| Compound | Space group | Case | Method | Remark | Result |
|---|---|---|---|---|---|
| monoclinic PdTe5 | P2/m, #10 | - | PBEsol | - | volume per atom 28 Å^3/atom |
| orthorhombic VClBr3 | Pmn2_1, #31 | at 3 GPa | r2SCAN+D3(BJ) | without LO-TO splitting | highest Γ-point phonon frequency 479 cm⁻¹ |
| trigonal Al3NP2 | P3m1, #156 | - | PBEsol | - | bulk modulus B_0 102 GPa |
| trigonal AsSeCl | P3m1, #156 | +3% biaxial strain in the (0001) plane | vdW-DF-C09 | without LO-TO splitting | highest Γ-point phonon frequency 266 cm⁻¹ |
| orthorhombic TaW3Ag2 | Cmmm, #65 | - | r2SCAN | - | electronic DOS in a window of about ±0.2 eV centered on the Fermi energy 0.591 states/eV per atom; Drude ħω_p (rms average over x, y and z) 5.491 eV; direction-averaged resistivity scaling figure of merit (ρ_0λ) 10.18 10⁻¹⁶ Ω m² |
| triclinic PtGe3S4Se2Te2 | P1, #1 | - | rVV10 | - | Voigt–Reuss–Hill shear modulus 18.67 GPa; Young's modulus (Voigt–Reuss–Hill average) 48.37 GPa; Poisson's ratio (Hill) 0.295 |
| CaYPt4Ga2 | P-6m2 | - | N12 | - | formation enthalpy -0.9 eV atom⁻¹ |
| tetragonal WPtGe | P4/nmm, #129 | - | r2SCAN | - | theoretical density 15.39 g/cm3; ⟨d_NN⟩ 2.762 Å; lattice parameter a 2.800 Å; unit cell dimension c 12.43 Å; ⟨d_NN⟩ (Ge site, 12-fold coordination) 2.923 Å |
| monoclinic CsBeBrCl2 | Cc, #9 | - | PET-OMat-S (machine-learned potential) | - | volume per atom 34 Å^3/atom |
| hexagonal ScW2B6 | P6/mmm, #191 | - | PET-OMat-S (machine-learned potential) | without LO-TO splitting | highest Γ-point phonon frequency 842 cm⁻¹ |
| monoclinic MgCdHgZnO4 | Cm, #8 | - | MN15-L | doubtful: the gap is so narrow that the bands may be crossed or inverted | calculated band gap 0.1 eV |
| cubic Cu7Si | Fm-3m, #225 | +1% uniaxial strain along [110], other dimensions held | PET-OMAD-S (machine-learned potential) | - | E_strained − E_unstrained 0.796 meV per atom; longitudinal stress in uniaxial tension (+) or compression (−) 2.219 GPa |
| MgCd2S3 | P-3m1 | +4.5% biaxial strain in the (0001) plane, other dimensions held | HSE06 | - | calculated direct band gap 2.358 eV |
| hexagonal Ti4AuC2Sb | P-6m2, #187 | - | LAK | - | electronic DOS in a window of about ±0.2 eV centered on the Fermi energy 0.538 states/eV per atom |
| orthorhombic MgHg3O4 | Cmcm, #63 | - | r2SCAN | - | hole conductivity effective mass (directional harmonic mean) 4.689 m_e |
| Zr2SSeTe2 | P3m1 | - | rVV10 | without LO-TO splitting | highest Γ-point phonon frequency 275 cm⁻¹ |